Calculated properties

[r²SCAN+rVV10] hydroxylated monoclinic HfO2(-111), with 2.3 terminal OH and 2.3 bridging OH per nm², band of the skeletal bend at C bonded to Mo and O (mixed with the skeletal bend at Mo bonded to five C and O; skeletal bend at O bonded to C and Hf; the 4th highest in wavenumber of 4 such; one mode per cell) at the reacting site after the step Mo(CO)6 → Mo(CO)5* + CO, 1.3 nm² cell (remark: such values missed their lab check in r2SCAN+rVV10; the product may have lower forms): harmonic wavenumber = 334 cm-1, harmonic wavenumber with D in place of H = 334 cm-1
[r²SCAN+rVV10] adsorbate-free Mo(110), band of the antisymmetric N-C stretch of CH bonded to two C and N (mixed with the rock of CH3 bonded to C; C-C stretch of CH3 bonded to C; one mode per cell) at the reacting site after the step SiH3(NiPr2) → SiH3* + NiPr2*, cell covering 1.1 square nanometres (remark: such values missed their lab check in r2SCAN+rVV10; the product may have lower forms): harmonic wavenumber = 953 cm-1, harmonic wavenumber with D in place of H = 786 cm-1
[r²SCAN+rVV10] (0001)-oriented α-Al2O3 with a hydroxylated surface (15.3 bridging OH sites/nm²), band of the O-H stretch of hydrogen-bonded OH bonded to two Al (the higher in wavenumber of 2 such; one mode per cell) at the reacting site before the step O-H* + O-HfCl3* → (O)2HfCl2* + HCl (earlier: HfCl4 binds at O-H and loses Cl as HCl), cell covering 1.4 square nanometres (remark: such values missed their lab check in r2SCAN+rVV10): harmonic wavenumber = 3709 cm-1, harmonic wavenumber with D in place of H = 2701 cm-1
[PBEsol] amorphous Si3N4 with 4.3 NH2 and 4.3 NH per nm², band of the Si-N stretch of NH bonded to two Si (mixed with the Si-N stretch of NH2 bonded to Si; one mode per cell) at the reacting site before the step N-H* + Hf(NMe2)4 → N-Hf(NMe2)3* + HNMe2, 1.2 nm² cell (remark: such values missed their lab check in r2SCAN+rVV10; one small patch, and a learned potential made the glass): harmonic wavenumber = 875 cm-1
[r²SCAN+rVV10] Q³ α-cristobalite SiO2(101) surface (4.9 SiOH nm⁻²), band of the C-C stretch of CH3 bonded to C (mixed with the C-C stretch of CH2 bonded to C and Si; one mode per cell) at the reacting site after the step O-H* + Si(nPr)(OMe)3 → O-Si(nPr)(OMe)2* + MeOH, cell covering 1.6 square nanometres (remark: such values missed their lab check in r2SCAN+rVV10; the product may have lower forms): harmonic wavenumber = 1075 cm-1
[PBEsol] otherwise H-covered Si(001)-2×1, band of the rock of SiH3 bonded to Si (2 modes per cell) at the reacting site after the step SiH3CH3(g) → SiH3* + CH3* (at the two atoms of one dimer (bare Si and bare Si)), 2.4 nm² cell (remark: the product may have lower forms): harmonic wavenumber (intensity-weighted mean) = 487 cm-1
[r²SCAN+rVV10] adsorbate-free Ir(111), band of the skeletal bend at CH bonded to two C and Ir (the 2nd highest in wavenumber of 3 such; 2 modes per cell) at the reacting site before the step C5H5* + H* → CpH (earlier: CpH dissociates at a bond to H), cell covering 1.0 square nanometres (remark: such values missed their lab check in r2SCAN+rVV10): harmonic wavenumber (intensity-weighted mean) = 626 cm-1, harmonic wavenumber with D in place of H = 541 cm-1
[rev-vdW-DF2] amorphous InGaZnO4 surface with 6.9 OH groups per nm², band of the bend of OH bonded to Ga and In (one mode per cell) at the reacting site before the step O-H* + ZnEt2 → O-ZnEt* + C2H6, cell covering 1.2 square nanometres (remark: such values missed their lab check in r2SCAN+rVV10; one small patch, and a learned potential made the glass): harmonic wavenumber = 799 cm-1